[DFT-PBEsol] Ruddlesden-Popper Sr4Ti3O10 with 1 K for Sr and 1 Ta for Ti in 2 formula units, lowest arrangement found, stress-free, space group C2, the ideal Ruddlesden-Popper cell's axes a ≤ b (remark: not checked against measurements; includes local shifts around the defects): mean polar displacement of Ti along a = 0.000 Å, mean polar displacement of Ti along b = 0.000 Å, mean polar displacement of Ti along c = 0.071 Å
[r2SCAN+rVV10] perovskite BaTiO3 with 4 Ba replaced by La and 4 Ti by Sc in a supercell of 8 formula units, single SQS, fully relaxed, space group Cc, pseudocubic a ≤ b ≤ c (remark: not checked against measurements; includes local shifts around the defects): mean polar displacement of Ti along a = 0.069 Å, mean polar displacement of Ti along b = 0.069 Å, mean polar displacement of Ti along c = 0.080 Å